DFT results

Task: estimate the transition-state theory on HSE06-D3(BJ)//r2SCAN+rVV10 result for the reaction O-[C5H13O2Si]* + Mo(NtBu)2(NMe2)2 → O-Mo(NtBu)2(NMe2)* + [C5H13O2Si]NMe2 (Mo(NtBu)2(NMe2)2 = bis(tert-butylimido)bis(dimethylamido)molybdenum) at a full inhibitor layer of trimethoxy(propyl)silane (bound by Si(nPr)(OMe)3 + H* → SiC5H13O2* + CH4O; 2.8 per nm²) on a-SiO2 with an OH site density of 4.1 sites/nm² (10 Pa gas pressure, 1.45 nm² cell) (remark: not checked against measurements; from a constrained structure, not a true saddle; one patch of a glass that a learned potential made; the final products' energy is unknown; the slab has a lower form; with estimated vibrations).
Answer: log10 of the net rate per site in s⁻¹, ignoring competing reactions (150 °C) -60.5, log10 of the net rate per site in s⁻¹, ignoring competing reactions (250 °C) -50.5 and log10 of the net rate per site in s⁻¹, ignoring competing reactions (350 °C) -43.7

Q: What does scalar-relativistic PBE0 give for an isolated B⁰–Ti⁰ atom pair (spin-polarized (unrestricted), lowest state found) (remark: unlike r2SCAN's)?
A: The net number of unpaired spins (0.2 Å apart) is 1.

Task: estimate the harmonic transition-state theory on rev-vdW-DF2 result for the elementary step CHCCHC* + * → CHCCH* + C* on Ir(111) (remark: this method missed its lab check on barriers).
Answer: log10 of the forward rate constant in s⁻¹ (200 °C) -2.9, log10 of the forward rate constant in s⁻¹ (300 °C) -0.1, log10 of the forward rate constant in s⁻¹ (400 °C) 1.9 and log10 of the backward rate constant in s⁻¹ (300 °C, per site at unit coverages) 0.7

Q: What does harmonic transition-state theory on RPBE//rev-vdW-DF2 give for the elementary step CHCHCC* + * → C2H2* + C2* on Si-terminated CoSi2(111)?
A: The log10 of the forward rate constant in s⁻¹ (200 °C) is 1.9, the log10 of the forward rate constant in s⁻¹ (300 °C) is 3.8, the log10 of the forward rate constant in s⁻¹ (400 °C) is 5.2 and the log10 of the backward rate constant in s⁻¹ (300 °C, per site at unit coverages) is 5.0.

Q: What does transition-state theory on r2SCAN+rVV10 give for the reaction Si-C + H2O → Si-OH + H-C of one molecule with one Si-C bond in amorphous hydrogenated silicon carbide (a-SiC:H) containing 42 at.% hydrogen (Si40C44H60 model) (for cleavage of one typical Si–C bond of length 1.88 Å, Si center bound to 4 C, departing C bound to 2 H and 2 Si, angles at C of 107°, 108° and 111° to the bond) (remark: not checked against measurements; the glass is a bond-switching model; no tunnelling or back reaction)?
A: The log10 of the prefactor in s⁻¹ (including the zero-point term, 900 °C) is 11.6.

Task: estimate the r2SCAN on r2SCAN+rVV10 geometries result for a surface Si atom (bonded to H and Ge, and to 2 O of the adsorbate; 0.9 Å above the adsorbate-free surface's top heavy atom) beside reacted RuO4 (split into O3Ru (on Ge and Si) and O (on Si)) on dimerized (100) surface of Si0.5Ge0.5 with (2×1) periodicity and one hydrogen atom adsorbed on each dimer atom (θ = 0.82 nm⁻²) (remark: one random arrangement of the alloy; other products may be lower).
Answer: Bader charge of Si (ground state) 2.44 e and Bader charge of Si (with the core hole, counting its charge) 1.99 e

Q: What does r2SCAN molecular dynamics give for the recoil ejection of Cl from the surface of initially bare TiN(100), then modified (N replaced by 3 Cl: 1.4 per nm²) (kick along the outward normal to the Cl atom, which has 1 Cl-Ti bond to the surface and is outermost, 0.71 nm² cell at 0 K, one trajectory after a recoil of 4.37 eV) (remark: the fragment may still share charge with the slab where its flight was stopped)?
A: The kinetic energy of the Cl along the normal (at 10.64 fs) is 3.66 eV, the kinetic energy of the Cl along the normal (at 23.6 fs) is 2.62 eV, the kinetic energy of the Cl along the normal (at 39.05 fs) is 1.83 eV, the kinetic energy of the Cl along the normal (at 55.89 fs) is 1.39 eV and the kinetic energy of the Cl along the normal (at 72.73 fs) is 1.17 eV.

Task: estimate the r²SCAN result for an O atom (bonded to 1 In, 1 Ga and 2 Zn; 3.99 Å from the defect) at interstitial H (charge -1; as a hydroxyl; nearest metals Zn at 2.7 Å, In at 2.8 Å, Ga at 2.8 Å, In at 3.0 Å and Zn at 3.1 Å) in amorphous InGaZnO4 with a low mass density of 5.24 g cm⁻³ (remark: not checked against measurements; a learned potential made the glass; metals trap two of the electrons, and in HSE06 such forms are almost never as stable as charge +1; includes a lasting rearrangement of the glass; without the cell's charged background, about 0.2 eV higher per unit of positive charge; with the core hole its sign may differ).
Answer: initial-state O 1s binding-energy shift (relative to its element's mean in the defect-free film) -0.22 eV and initial-state O 1s binding-energy shift (relative to the same atom without the defect) -0.11 eV

Q: What does r²SCAN give for a freestanding (110) thin film (t = 1.13 nm) of CuAl2 (#140) (11 atomic planes, both surfaces ending in Al 0.77 Å above the adjacent Cu plane as cut) (remark: this method missed its lab check on elements' work functions)?
A: The work function is 4.35 eV.

Q: What does PBE0-D3(BJ) give for gaseous AsH3?
A: The dipole moment is 0.23 D, the HOMO energy is -7.91 eV, the calculated HOMO-LUMO gap is 7.56 eV, the zero-point energy is 57.3 kJ/mol, the standard entropy at 298 K is 223 J/(mol K) and the harmonic wavenumber of the strongest infrared band is 2213 cm-1.

Task: estimate the r2SCAN-D4//PBE0-D3(BJ) result for the gas-phase reaction CaH2 → CaH + H (remark: not checked against measurements).
Answer: bond dissociation enthalpy at 298 K 246.8 kJ/mol

Task: estimate the r2SCAN (VASP) result for Pb_Ru at the ISF on the (111) plane in Ru (#225).
Answer: Bader charge of Pb (on the site nearest the fault plane) 0.4 e, shortest Pb-Ru distance (on the site nearest the fault plane) 2.744 Å, displacement of Pb off its site (on the site nearest the fault plane) 0.08 Å, Bader charge of Pb (far from the fault) 0.3 e, shortest Pb-Ru distance (far from the fault) 2.786 Å and displacement of Pb off its site (far from the fault) 0.00 Å

Q: What does harmonic transition-state theory on optB88-vdW//rev-vdW-DF2 give for the reaction Co(Me-amd)* + H* → Co* + HMe-amd* on Co/Si-terminated CoSi(100) (HMe-amd: N,N'-dimethylacetamidine, Me-amd: N,N'-dimethylacetamidinate) (remark: the same calculation in rev-vdW-DF2 missed its lab check on barriers; the saddle is only one stage's, and another may be higher; DFT didn't follow the whole path)?
A: The log10 of the forward rate constant in s⁻¹ (200 °C, per site at unit coverages) is -4.4, the log10 of the forward rate constant in s⁻¹ (300 °C, per site at unit coverages) is -1.3, the log10 of the forward rate constant in s⁻¹ (400 °C, per site at unit coverages) is 0.9 and the log10 of the backward rate constant in s⁻¹ (300 °C, per site at unit coverages) is 7.2.

Task: estimate the r²SCAN result for an O atom (bonded to 4 In; 2.87 Å from the defect) at an O vacancy holding two H (charge +2; as one H on metal and a hydroxyl; the missing O was bonded to 3 In and 1 Ga; nearest metals Ga at 1.7 Å, In at 2.3 Å, In at 2.6 Å, In at 2.9 Å and In at 3.3 Å) in In-Ga-Zn oxide (amorphous, 3:1:1 metal atomic ratio) (remark: such values missed their lab check; a learned potential made the glass).
Answer: quadrupole coupling C_Q of ¹⁷O 3.40 MHz and field-gradient asymmetry η 0.87

Q: What does ωB97X-D3(BJ) give for gaseous In(EtCp)Me2 (name: (ethylcyclopentadienyl)dimethylindium)?
A: The Hirshfeld charge on the In atom is 0.56 e, the Hirshfeld charge on the ethylcyclopentadienyl ligand is -0.21 e, the least positive Hirshfeld charge on one methyl ligand is -0.18 e and the most positive Hirshfeld charge on one methyl ligand is -0.17 e.

Task: estimate the optB88-vdW//rev-vdW-DF2 result for the reaction CHNH2* → NH2* + CH* on Si/Ti-terminated C54-TiSi2(131) (axes a < b < c) (remark: the same calculation in rev-vdW-DF2 missed its lab check).
Answer: activation barrier from the adsorbed reactant 0.72 eV

Q: What does r2SCAN on r2SCAN+rVV10 geometries give for a surface Hf atom (bonded to 6 O and H; 1.1 Å below the adsorbate-free surface's top heavy atom) beside intact adsorbed B2H6 on bare monoclinic HfO2(-111) (coverage 0.76 per nm²) (remark: at best metastable, as a reacted form is lower)?
A: The Bader charge of Hf (ground state) is 2.62 e and the Bader charge of Hf (with the core hole, counting its charge) is 2.74 e.

Task: estimate the r2SCAN-D4//ωB97X-D3(BJ) result for the gas-phase dissociative electron attachment e⁻ + W(OMe)2 → W(OMe) + OCH3⁻ (remark: not checked against measurements; a ground state's spin is unsure).
Answer: thermochemical threshold energy at 0 K 3.63 eV

Task: estimate the CCSD(T)//ωB97X-D3(BJ) result for the gas-phase ion-pair formation e⁻ + TeMe(NCO) → Te(NCO)⁻ + CH3⁺ + e⁻ (remark: not checked against measurements).
Answer: thermochemical threshold energy at 0 K 9.54 eV

Task: estimate the HSE06 on r2SCAN geometries result for a Zn atom (bonded to 4 O; 2.55 Å from the defect) at interstitial H (charge -1; as a hydroxyl; nearest metals Zn at 2.6 Å, Zn at 2.6 Å, Zn at 2.6 Å, Zn at 2.7 Å and Zn at 2.7 Å) in amorphous Ga-Zn-O with Ga:Zn = 2:1 (remark: such values missed their lab check; a learned potential made the glass; metals trap two of the electrons, and in HSE06 such forms are almost never as stable as charge +1; includes a lasting rearrangement of the glass).
Answer: quadrupole coupling C_Q of ⁶⁷Zn -22.3 MHz

Task: estimate the r2SCAN+rVV10 result for a 5-layer stack of WS2 in AbA BcB CaC AcA CaC stacking (site letters run upward through the stack, cations lowercase and anions uppercase) (remark: not checked against measurements).
Answer: mean electrostatic potential at layer 2's atoms minus layer 1's (from the bottom) -46.8 mV, electron transfer upward from layer 1 to layer 2 1.65 ×10¹² cm⁻², mean electrostatic potential at layer 3's atoms minus layer 2's (from the bottom) -55.3 mV, electron transfer upward from layer 2 to layer 3 1.71 ×10¹² cm⁻², mean electrostatic potential at layer 4's atoms minus layer 3's (from the bottom) -0.9 mV and electron transfer upward from layer 3 to layer 4 -0.02 ×10¹² cm⁻²

Q: What does PW6B95-D3(BJ)//ωB97X-D3(BJ) give for a reaction intermediate of MoO2I2 + AlH3 → MoH(O)2I + AlH2I (ligand exchange, gas phase) (S = 0, new bonds formed and old bonds not yet broken) (remark: not checked against measurements)?
A: The enthalpy at 298 K relative to the separated reactants is -84.8 kJ/mol.

Task: estimate the LDA result for the polar Pca2₁ phase of HfO2 with 6.25 cat.% Al and 6.25 cat.% V (zero external stress, random alloy modelled by one Hf28Al2V2O64 SQS).
Answer: mean static permittivity (at fixed strain) 25.3, static permittivity along the long axis a (at fixed strain) 22.0, static permittivity along b (at fixed strain) 27.9 and static permittivity along the polar axis c (at fixed strain) 26.1

Q: What does LDA give for the anatase polymorph of TiO2 with 2 Y and 1 W incorporated substitutionally at Ti sites for every 8 formula units (lowest-energy config. found, stress σ = 0, s.g. P1, ideal anatase axes a ≤ b) (remark: not checked against measurements; the anatase cell is partly reconstructed; includes local shifts around the defects)?
A: The mean polar displacement of Ti along a is 0.001 Å, the mean polar displacement of Ti along b is 0.143 Å and the mean polar displacement of Ti along c is 0.012 Å.

Q: What does r2SCAN+rVV10 give for an unsupported (001) nanosheet comprising 6 cationic layers of m-ZrO2 (P21/c) (adsorbate density 1 H2O/27 Å² on each face) (remark: not checked against measurements)?
A: The mean bond length of O bound to 2 cations (at the surface) is 1.99 Å, the mean Bader charge of O bound to 2 cations (at the surface) is -1.24 e, the mean bond length of O bound to 3 cations (at the surface) is 2.13 Å, the mean Bader charge of O bound to 3 cations (at the surface) is -1.33 e, the mean bond length of OH bound to 2 cations (at the surface) is 2.19 Å and the mean Bader charge of OH bound to 2 cations (at the surface) is -0.69 e.

Task: estimate the r2SCAN+rVV10 result for the Cu_n cluster (n = 6) on Si(100)-(2×1) precovered with one NH2 + H pair per dimer, all NH2 on a single side of the dimer row (most stable isomer lying flat on the surface) (remark: an atom lies within the surface; the flat form isn't level).
Answer: shortest Cu-Cu distance within the cluster 2.30 Å, shortest distance to a surface H atom 1.74 Å, net Bader charge on the cluster 0.11 e, net Hirshfeld spin moment on the cluster 0.0 μB and adhesion energy against the free cluster frozen in this shape (positive if bound) 7.68 eV

Q: What does rev-vdW-DF2 give for PF2(ads) on RuAl(100) with Al termination (remark: some starts fell apart, so it may be short-lived)?
A: The shortest bond from adsorbate P to surface Al is 2.41 Å and the F-P bond length within the adsorbate is 1.63 Å.

Task: estimate the HSE06-D3(BJ)//r2SCAN+rVV10 result for tetrakis(ethylmethylamido)hafnium adsorbed on wz-CoO(0001) with 5.7 bridging OH nm⁻², as a model of the native oxide on cobalt (simulation cell cross-section 1.40 nm²) (remark: not checked against measurements; includes a rearrangement of the surface).
Answer: molecular adsorption energy (negative if bound) -2.29 eV

Q: What does r2SCAN-D4//ωB97X-D3(BJ) give for the gas-phase dissociative ionization e⁻ + CF2CFCF2 → CF2=C=CF2⁺ + F + 2 e⁻ (parent molecule: pentafluoroallyl radical) (remark: not checked against measurements)?
A: The thermochemical threshold energy at 0 K is 12.66 eV.

Q: What does RPBE on rescaled r2SCAN geometries give for decohesion between adjacent (100) planes in Mo (#229) (fracture between atomic planes initially 1.58 Å apart, faces reconstructed with lateral cell size 4.46 × 4.46 Å) (remark: not checked against measurements; may be of another magnetic state)?
A: The relaxed work of separation (both faces together, for the lowest structure found in r2SCAN) is 5.98 J/m².

Task: estimate the ωB97M-V//ωB97X-D3(BJ) result for the gas-phase dissociative electron attachment e⁻ + Si(OtBu) → Si⁻ + OtBu (remark: not checked against measurements).
Answer: thermochemical threshold energy at 0 K 3.34 eV

Q: What does ωB97M-V//PBE0-D3(BJ) give for the gas-phase reaction WCl5(OiPr) → WCl4(OiPr) + Cl?
A: The bond dissociation enthalpy at 298 K is 199.9 kJ/mol, the Gibbs energy of reaction at 298 K and 1 bar is 158 kJ/mol, the Gibbs energy of reaction at 500 K and 1 bar is 129 kJ/mol and the Gibbs energy of reaction at 700 K and 1 bar is 101 kJ/mol.